Simulation summary

When monoclinic As₃KMg₃O₁₂Pd (space group C2/c) is calculated with r2SCAN, the electrons per atom (filled shells, K 3p) is 6.0, the band centre from the valence band top (filled shells, K 3p) is -12.95 eV, the electrons per atom (filled shells, Pd 4d) is 8.6, the band centre from the valence band top (filled shells, Pd 4d) is -2.00 eV, the electrons per atom (filled shells, As 4s) is 0.5 and the band centre from the valence band top (filled shells, As 4s) is -10.13 eV. We ran r2SCAN on Sc2Zn5Sn (space group Cmcm) and found that its electrons per atom (filled shells, Sn 5p) is 3.8 and its band centre from the Fermi level (filled shells, Sn 5p) is -2.75 eV. When Tutton salt Rb₂Zn(SeO₄)₂·6H₂O is calculated with r2SCAN, the electrons per atom (filled shells, Se 4p) is 1.4, the band centre from the valence band top (filled shells, Se 4p) is -4.87 eV, the electrons per atom (filled shells, O 2p) is 5.0 and the band centre from the valence band top (filled shells, O 2p) is -2.59 eV. We ran r2SCAN on trigonal KO₆SbTe (space group P312) and found that its electrons per atom (filled shells, K 3p) is 6.0, its band centre from the valence band top (filled shells, K 3p) is -9.90 eV, its electrons per atom (filled shells, Sb 5s) is 0.7, its band centre from the valence band top (filled shells, Sb 5s) is -7.41 eV, its electrons per atom (filled shells, Sb 5p) is 1.1 and its band centre from the valence band top (filled shells, Sb 5p) is -3.92 eV. When orthorhombic S₆Sc₄Y (space group Cmcm) is calculated with r2SCAN, the electrons per atom (filled shells, Y 4d) is 1.8, the electrons per atom (filled shells, Sc 3d) is 1.9, the electrons per atom (filled shells, S 3p) is 4.8 and the band centre from the Fermi level (filled shells, S 3p) is -4.92 eV. We ran r2SCAN on orthorhombic CuGa₅Ir₆ (space group Cmmm) and found that its electrons per atom (filled shells, Ir 5d) is 8.1, its band centre from the Fermi level (filled shells, Ir 5d) is -3.26 eV, its electrons per atom (filled shells, Cu 3d) is 9.7, its band centre from the Fermi level (filled shells, Cu 3d) is -2.60 eV, its electrons per atom (filled shells, Ga 4s) is 1.0 and its band centre from the Fermi level (filled shells, Ga 4s) is -8.46 eV. We ran r2SCAN on monoclinic Hf₂PdPtSn₂ (space group Pm) and found that its electrons per atom (filled shells, Hf 5d) is 2.9, its band centre from the valence band top (filled shells, Hf 5d) is -2.44 eV, its electrons per atom (filled shells, Pd 4d) is 9.1, its band centre from the valence band top (filled shells, Pd 4d) is -4.10 eV, its electrons per atom (filled shells, Pt 5d) is 8.8 and its band centre from the valence band top (filled shells, Pt 5d) is -4.21 eV. When orthorhombic Cu₃InLa₂ (space group Fmmm) is calculated with r2SCAN, the electrons per atom (filled shells, In 5s) is 1.2, the band centre from the Fermi level (filled shells, In 5s) is -5.69 eV, the electrons per atom (filled shells, In 5p) is 2.4 and the band centre from the Fermi level (filled shells, In 5p) is -1.73 eV. We ran r2SCAN on tetragonal Ga₂Ge₃La₃ (space group I4cm) and found that its electrons per atom (filled shells, La 5d) is 2.2, its band centre from the Fermi level (filled shells, La 5d) is -2.13 eV, its electrons per atom (filled shells, La 4f) is 0.2, its band centre from the Fermi level (filled shells, La 4f) is -1.19 eV, its electrons per atom (filled shells, Ga 4s) is 1.2 and its band centre from the Fermi level (filled shells, Ga 4s) is -5.92 eV. When orthorhombic MoTaTe₄ (space group Pmn2₁) is calculated with r2SCAN+rVV10, the electrons per atom (filled shells, Te 5p) is 4.1 and the band centre from the Fermi level (filled shells, Te 5p) is -3.00 eV. We ran r2SCAN on tetragonal Cu₂Sn₂Y (space group P4/nmm) and found that its electrons per atom (filled shells, Y 4d) is 2.1, its band centre from the Fermi level (filled shells, Y 4d) is -2.32 eV, its electrons per atom (filled shells, Cu 3d) is 9.7, its band centre from the Fermi level (filled shells, Cu 3d) is -3.52 eV, its electrons per atom (filled shells, Sn 5s) is 1.4 and its band centre from the Fermi level (filled shells, Sn 5s) is -7.92 eV. We ran r2SCAN on rhombohedral cesium hexafluoroantimonate (space group R3̄) and found that its electrons per atom (filled shells, F 2p) is 5.6 and its band centre from the valence band top (filled shells, F 2p) is -1.12 eV.